Simulation summary

[PET-MAD-S 1.6 (machine-learned potential)] BiGeSc₄Te₂ in P2/m: shear modulus (Hill average) = 39.08 GPa, Young's modulus (Hill average) = 96.39 GPa, Poisson's ratio (Hill average) = 0.233, longitudinal speed of sound in a polycrystal = 4.348 km/s, transverse speed of sound in a polycrystal = 2.565 km/s, elastic Debye temperature = 289.2 K
[EAM (force field)] Fe2Pd8Au in C2/m: shear modulus (Hill average) = 49.92 GPa, Young's modulus (Hill average) = 137.7 GPa, Poisson's ratio (Hill average) = 0.379, longitudinal speed of sound in a polycrystal = 4.584 km/s, transverse speed of sound in a polycrystal = 2.025 km/s, elastic Debye temperature = 279.8 K
[SevenNet-0 (machine-learned potential)] AsAuSn in P3m1: shear modulus (Hill average) = 11.61 GPa, Young's modulus (Hill average) = 32.76 GPa, elastic constant C11 = 74.06 GPa, elastic constant C12 = 49.15 GPa, elastic constant C13 = 56.50 GPa, elastic constant C33 = 77.30 GPa
[PET-OMAD-S (machine-learned potential)] AgCu2Al4 in R-3m: shear modulus (Hill average) = 32.81 GPa, Young's modulus (Hill average) = 88.08 GPa, elastic constant C11 = 143.4 GPa, elastic constant C12 = 63.74 GPa, elastic constant C13 = 68.72 GPa, elastic constant C33 = 148.2 GPa
[PET-MAD-S 1.6 (machine-learned potential)] Pd₄Sb₄Ti₂Zr in I4̄2m: shear modulus (Hill average) = 34.49 GPa, Young's modulus (Hill average) = 92.76 GPa, elastic constant C11 = 130.4 GPa, elastic constant C12 = 86.58 GPa, elastic constant C13 = 84.17 GPa, elastic constant C33 = 126.2 GPa
[r2SCAN+rVV10] Mo2SSe3 in Pmn21: shear modulus (Hill average) = 35.68 GPa, Young's modulus (Hill average) = 86.93 GPa, Poisson's ratio (Hill average) = 0.218
[SevenNet-0 (machine-learned potential)] CoFe₈Mn₄Ni in C2: shear modulus (Hill average) = 75.40 GPa, Young's modulus (Hill average) = 195.5 GPa, highest zone-centre vibration of the computed cell = 296.0 cm⁻¹, Poisson's ratio (Hill average) = 0.296, longitudinal speed of sound in a polycrystal = 5.492 km/s, transverse speed of sound in a polycrystal = 2.955 km/s
[PET-OMat-S+D3(BJ) (machine-learned potential)] Hg₂MgSe₃ in Cm: shear modulus (Hill average) = 13.73 GPa, Young's modulus (Hill average) = 37.60 GPa, Poisson's ratio (Hill average) = 0.369, longitudinal speed of sound in a polycrystal = 3.191 km/s, transverse speed of sound in a polycrystal = 1.453 km/s, elastic Debye temperature = 160.2 K
[SevenNet-0 (machine-learned potential)] CuMg₃S₂Te₂ in C2: shear modulus (Hill average) = 11.17 GPa, Young's modulus (Hill average) = 30.97 GPa, highest zone-centre vibration of the computed cell = 321.9 cm⁻¹, energy of mixing from Cu2STe and Mg2STe in the I-42d structure = 31.11 meV/atom, Poisson's ratio (Hill average) = 0.387, longitudinal speed of sound in a polycrystal = 4.103 km/s
[GGA-PBEsol] AsIn₂N₈PZn₄ in Pm: shear modulus (Hill average) = 79.74 GPa, Young's modulus (Hill average) = 206.4 GPa, highest zone-centre vibration of the computed cell = 861.2 cm⁻¹, energy of mixing from Zn2InPN4 and Zn2InAsN4 in the Pmn21 structure = 4.449 meV/atom, Poisson's ratio (Hill average) = 0.294, longitudinal speed of sound in a polycrystal = 6.650 km/s
[GGA-PBEsol] LaN₆Y₅ in C2/m: shear modulus (Hill average) = 113.0 GPa, Young's modulus (Hill average) = 275.3 GPa, Poisson's ratio (Hill average) = 0.217, longitudinal speed of sound in a polycrystal = 7.120 km/s, transverse speed of sound in a polycrystal = 4.278 km/s, elastic Debye temperature = 571.8 K
[r²SCAN] Sr4Se3Te in I4/mmm: shear modulus (Hill average) = 27.50 GPa, Young's modulus (Hill average) = 67.62 GPa, elastic constant C11 = 96.16 GPa, elastic constant C12 = 13.79 GPa, elastic constant C13 = 14.19 GPa, elastic constant C33 = 98.15 GPa